Q: What does transition-state theory on PBEsol give for one adsorbed Rh atom at an A-type step (square microfacet) of Rh(111) with an alternating Rh–Mg step edge (remark: the same calculation in r2SCAN+rVV10 missed its lab check on barriers; the adatom is metastable, as it's lower once it enters or rearranges the surface; the added element's arrangement is assumed)?
A: The interlayer mass-transport rate per path, hopping mechanism, downward, at 25 °C is 5.1e-11 s⁻¹, the interlayer mass-transport rate per path, hopping mechanism, downward, at 100 °C is 1.9e-06 s⁻¹, the interlayer mass-transport rate per path, hopping mechanism, downward, at 250 °C is 0.30 s⁻¹ and the interlayer mass-transport rate per path, hopping mechanism, downward, at 400 °C is 230 s⁻¹.

Q: What does B3LYP-D4/C-PCM with no outer waters give for the aqueous [PtCl(OH)$_{3}$(H$_{2}$O)$_{2}$] complex (octahedral, singlet)?
A: The bond distance d(O–H) for the H with the most positive atomic charge is 0.975 Å, the zero-point vibrational energy is 245.1 kJ/mol and the CN of Pt is 6.